{"formula": "Si(111), with one H on each top Si atom", "case": "etch step (*Si)3Si• + ClF3(g) → (*Si)3SiF + ClF2(g) (the dangling bond taking F from ClF3), 1.15 nm² cell", "xc": "HSE06-D3(BJ)//r2SCAN+rVV10 with a CCSD(T) cluster correction", "remark": "not checked against measurements; includes a rearrangement after desorption; other bonds change too", "E_des of the gaseous product [eV]": -0.39}
{"formula": "gas-phase reaction WOF4(thf) → WOF4 + THF", "case": "thf: tetrahydrofuran", "xc": "a collision-limit estimate on PBE0-D3(BJ)", "remark": "not checked against measurements", "log10(k∞,max/s⁻¹) at 200 °C": 8.5, "log10(k∞,max/s⁻¹) at 300 °C": 10.2, "log10(k∞,max/s⁻¹) at 400 °C": 11.4}
{"formula": "OH-terminated m-HfO2(-111) (terminal OH: 2.3 nm⁻², bridging OH: 2.3 nm⁻²)", "case": "Hf atom (in C11H13Hf; bonded to 11 C, and to O of the surface) of the adsorbed product of the step O-H* + HfCp2Me2 → O-Hf(C5H5)2Me* + CH4, surface coverage 0.76 nm⁻²", "xc": "r2SCAN+rVV10", "remark": "the product may have lower forms", "smallest bonded Hf–C distance [Å]": 2.27, "longest Hf-C bond distance [Å]": 2.56, "r(Hf_ads–O_surf) [Å]": 1.94, "vertical position with respect to the top non-H surface atom prior to adsorption [Å]": 1.8}
{"formula": "amorphous form of InGaZnO4", "case": "O atom (bonded to 2 Ga and 1 Zn; 3.92 Å from the defect) at interstitial H (charge -1; as a hydroxyl; nearest metals Zn at 2.3 Å, Zn at 2.5 Å, Zn at 2.6 Å, In at 2.7 Å and Ga at 3.3 Å)", "xc": "r2SCAN", "remark": "not checked against measurements; a learned potential made the glass; it may ionize in a larger cell; metals trap two of the electrons, and in HSE06 such forms are almost never as stable as charge +1; without the cell's charged background, about 0.2 eV higher per unit of positive charge; with the core hole its sign may differ", "initial-state chemical shift of the O 1s binding energy from its mean in the defect-free film [eV]": 0.55, "initial-state contribution to the O 1s binding energy shift, referenced to the same atom with no defect present [eV]": 0.51}